First-principles data

two-layer TeO2 slab / r2SCAN+rVV10 (remark: this method failed a lab check: normal stiffness) / normal stiffness 96.6 GPa/nm
amorphous Dy2Zr2O7 on monolayer MoS2 / dielectric-dependent PBE0 (remark: a learned potential made the glass; this method failed its lab check; 4f levels left out) / calculated insulator gap 5.776 eV